[DFT-r2SCAN] RbLi2(BH4)3 (#180): calculated min. direct gap = 6.93 eV
[DFT-r2SCAN] Ni7Si (#225): frequency of the highest phonon mode = 335 cm⁻¹, arithmetic mean of the phonon frequencies = 221 cm⁻¹, Debye temp. (from avg. phonon frequency) = 423 K, largest gap in the phonon spectrum = 0 cm⁻¹, zero-point energy (ZPE) = 41.0 meV/atom, heat capacity per unit mass at constant volume and 298 K = 0.411 J/g·K
[r2SCAN+U] quadruple perovskite PrCu3Fe4O12: vibrational free energy F_vib at T = 50 K = 67 meV/atom, vibrational free energy F_vib at T = 100 K = 66 meV/atom, vibrational free energy F_vib at T = 200 K = 59 meV/atom, vibrational free energy F_vib at T = 298 K = 45 meV/atom, vibrational free energy F_vib at T = 600 K = -35 meV/atom, vibrational free energy F_vib at T = 1000 K = -197 meV/atom
[DFT-r2SCAN] Cu2ZnSiSe2S2 (Fmm2): E_form = -0.57 eV/atom